{"compound": "tetragonal ordered CsTa0.5Nb0.5O3", "space_group": "No. 123", "method": "PBEsol", "minimum optical phonon frequency ω_min at the Γ point (imaginary modes negative) [cm-1]": -341.4, "relative permittivity εr (electronic contribution, averaged over directions)": 7.050, "long-wavelength refractive index n∞ averaged over polarisation directions": 2.655}
{"compound": "fluorite-type cobalt disilicide", "method": "LDA", "incompressibility [GPa]": 199, "measured": "CoSi2 (Fm-3m): bulk modulus = 158 GPa (298 K, 660 A film on Si(100), from fitted C11 and C12, Brillouin scattering)"}
{"compound": "trigonal chromium tungsten nitride (CrWN2)", "space_group": "No. 164", "method": "PBE", "remark": "doubtful", "E_f [eV per atom]": -0.34}
{"compound": "hexagonal lanthanum zinc silicide (LaZn3Si2)", "space_group": "No. 191", "method": "PET-MAD-S 1.6 (machine-learned potential)", "minimum optical phonon frequency ω_min at the Γ point (imaginary modes negative) [cm-1]": 66.95}
{"compound": "Fe3Co6InAl2", "space_group": "Immm", "method": "MACE-MPA-0 (machine-learned potential)", "average volume per atom [Å3/atom]": 12.2}
{"compound": "ordered W0.5Mo0.5Te2", "system": "nanosheet", "method": "PBE", "lattice parameter along the a axis [Å]": 3.559, "b-axis lattice constant [Å]": 6.165, "⟨dNN⟩ [Å]": 2.739, "z_max − z_min of the atomic positions [Å]": 3.627, "shortest bond length from Te to its first coordination sphere [Å]": 2.738, "largest Te–ligand distance in the first coordination shell [Å]": 2.742}
{"compound": "orthorhombic zirconium molybdenum iron germanide (ZrMo3Fe3Ge6)", "space_group": "No. 35", "method": "PET-OMat-S (machine-learned potential)", "remark": "not the ground state", "minimum optical phonon frequency ω_min at the Γ point (imaginary modes negative) [cm-1]": 85.11}
{"compound": "orthorhombic NbWCN", "space_group": "No. 31", "method": "r2SCAN+SOC", "remark": "doubtful: it includes the strain energy of another functional's geometry", "energy difference ΔE with respect to the Cm ordered configuration [meV per atom]": -12.55}
{"compound": "GaSn11", "space_group": "Cm", "system": "-0.8% biaxial strain in the (001) plane", "method": "PBEsol", "average volume per atom [Å3/atom]": 25.9}
{"compound": "orthorhombic AlGaNAs", "space_group": "No. 25", "method": "PBE", "electronic density of states near the Fermi level (within about 0.2 eV) [states/eV per atom]": 0.171, "mean Fermi speed [10⁵ m/s]": 4.879, "directionally averaged bare plasma frequency [eV]": 2.832, "product of resistivity and electron mean free path, averaged over directions [10⁻¹⁶ Ω m²]": 32.51}
{"compound": "CuPt-ordered InP0.5As0.5", "space_group": "No. 160", "method": "HSE03", "theoretical bandgap [eV]": 0.68}
{"compound": "TiSeTe", "system": "nanosheet", "method": "r2SCAN", "remark": "doubtful", "VBM depth below vacuum [eV]": 5.37}